Computed values

the aqueous cleavage of the Si-N bond of Si(OH)3-NHSi(NH2)3 (a cluster model of silicon nitride) by H3PO4, 3 further explicit waters, etchant at 1 mol/L, an alternative to the lowest path found, associative path by LC-ωPBE-D3(BJ)/SMD//B3LYP-D4 (remark: this method missed its lab check; ωB97M-V's Si-N barriers are far below those from measured etch rates) => largest free energy barrier at 25 °C measured from the reactants or any preceding minimum 46.9 kJ/mol
TiSi2 (Cmcm), manganese impurity atoms dissolved, Δμ_i ≤ 0 and vacancy E_f ≥ 0 as the only bounds on the rich limits, no limits from other compounds by optB86b-vdW on r2SCAN geometries (remark: not checked against measurements) => equilibrium activation energy for diffusion by the interstitial mechanism, relative to its most stable site (Ti-rich limit) 4.58 eV, equilibrium activation energy for diffusion by the interstitial mechanism, relative to its most stable site (Si-rich limit) 4.03 eV
amorphous In-Zn oxide (In:Zn = 1:5), O atom (bonded to 4 Zn; 3.08 Å from the defect) at interstitial H (charge +1; as a hydroxyl; nearest metals Zn at 2.2 Å, Zn at 2.3 Å, Zn at 2.5 Å, Zn at 2.8 Å and Zn at 2.9 Å) by HSE06 on r2SCAN geometries (remark: such values missed their lab check; a learned potential made the glass) => ¹⁷O quadrupole coupling C_Q (eQV_zz/h) 1.35 MHz
the reaction H2O* → OH* + H* on Si-terminated MnP-type RhSi(011) (axes b < a < c) precovered with 12.6 Si per nm², 1.58 nm² cell by rev-vdW-DF2 (remark: this method missed its lab check on clean surfaces' barriers; the surface itself rearranges; the layer rearranges into a higher form than its reference, and a lower one may exist; the search may have missed a lower arrangement of the layer) => E_a from the adsorbed reactant 0.17 eV, activation barrier for the back reaction starting from separately adsorbed products 1.23 eV, E_TS − E(gas-phase reactant) -0.28 eV, change in transition-state energy from the clean surface, with both energies relative to the gas 0.08 eV
the gas-phase dissociative electron attachment e⁻ + ScH(OiPr)2 → ScH(OiPr)⁻ + OiPr by r2SCAN-D4//ωB97X-D3(BJ) (remark: not checked against measurements) => thermochemical onset at 0 K 4.25 eV
TaN (P-62m), cadmium impurity atoms dissolved, Δμ_i ≤ 0 and vacancy E_f ≥ 0 as the only bounds on the rich limits, no limits from other compounds by RPBE on r2SCAN geometries (remark: not checked against measurements; may not be converged with the cell's size; this route is in doubt) => equilibrium activation energy for diffusion by the interstitial mechanism, relative to its most stable site (Ta-rich limit) 9.58 eV, equilibrium activation energy for diffusion by the interstitial mechanism, relative to its most stable site (N-rich limit) 11.54 eV
V2AlC (P63/mmc), Mg on Al's site by PBEsol on r2SCAN geometries (remark: not checked against measurements) => Mg impurity formation energy, referenced to bulk Mg and bulk Al 1.15 eV
Co diffusing along the Cu(111)/TiN(111) CSL interface (N termination), 4:3 heterointerface supercell, azimuthal angle 30°, misfit strain of -2.4% and -2.4% accommodated in TiN by DFT-r2SCAN (remark: this method missed its lab check; an idealized interface) => relative stability of substitutional Co (energy above the lowest-energy Co state there) 0.00 eV, excess energy of the Co_Cu–V_Cu defect complex over the most favorable Co state there 0.27 eV
o-Hf0.5Zr0.5O2(100)/a-SiO2 heterostructure, O atom (bonded to 3 Si at 1.75 to 1.87 Å; 1.7 Å from the defect's centre; 4.4 Å into the amorphous SiO2 from the interface) at an O vacancy (charge +2; 5.7 Å into the amorphous SiO2 from the interface) in a stack by PBEsol ΔSCF on HSE06 geometries (remark: atoms' shifts narrowly missed their lab check; one small model of the interface; the alloy is an ordered stand-in; includes a wider rearrangement of the stack) => O 1s BE shift vs. the same atom without the defect 2.56 eV, initial-state component of the O 1s CLS vs. the same atom in the defect-free cell 3.04 eV, O 1s ΔBE, final-state part (with defect minus without, same atom) -0.48 eV
hydroxylated monoclinic HfO2(-111), with 2.3 terminal OH and 2.3 bridging OH per nm², band of the Hf-O stretch of O bonded to Hf and Si (mixed with the antisymmetric Hf-O stretch of O bonded to three Hf and Si; Si-O stretch of O bonded to three Hf and Si; one mode per cell) at the reacting site after the step O-H* + Si(nPr)Cl3 → O-Si(nPr)Cl2* + HCl, 1.3 nm² cell by rev-vdW-DF2 (remark: such values missed their lab check in r2SCAN+rVV10; the product may have lower forms) => harmonic frequency 597 1/cm
a single Ti adatom on Ta(110) under 3% of biaxial tension by DFT-PBEsol (remark: not checked against measurements; functionals disagree on its spin) => lowest hopping diffusion barrier 0.376 eV
a C vacancy near the interface of nitrided SiO2 on the polar faces of 4H-SiC, 1.3 Å into the 4H-SiC from interface 1, the Si face, (0001), of 4H-SiC against nitrided SiO2, at a site bonded to 4 Si by TASK (remark: one site in one model; the same calculation in HSE06 missed its lab check) => effective electron correlation energy, U_eff, of the defect in charge state -1 0.02 eV